First-principles data

GeH$_4$ + HCOOH → GeH$_3$OCHO + H$_2$ (gas-phase protonolysis)
functional: transition-state theory with Eckart tunneling on r²SCAN-D4//ωB97X-D3(BJ)
remark: the same calculation in ωB97M-V missed its lab check on rates
log10 of the high-pressure-limit rate constant (cm³ molecule⁻¹ s⁻¹) at 100 °C: -31.7
log10 of the high-pressure-limit rate constant (cm³ molecule⁻¹ s⁻¹) at 200 °C: -27.7
log10 of the high-pressure-limit rate constant (cm³ molecule⁻¹ s⁻¹) at 300 °C: -25.1
log10 of the high-pressure-limit rate constant (cm³ molecule⁻¹ s⁻¹) at 400 °C: -23.2

H at an interstitial site in amorphous In-Ga-Zn oxide (In:Ga:Zn = 2:3:1 at. ratio), number of atoms: 174, sample index: 1
functional: r²SCAN + transition-state theory
remark: a learned potential made the glass; not checked against measurements
H/D diffusivity ratio, D$_H$/D$_D$, at 100 °C: 1.9
H/D diffusivity ratio, D$_H$/D$_D$, at 200 °C: 1.8
H/D diffusivity ratio, D$_H$/D$_D$, at 300 °C: 1.7
H/D diffusivity ratio, D$_H$/D$_D$, at 400 °C: 1.7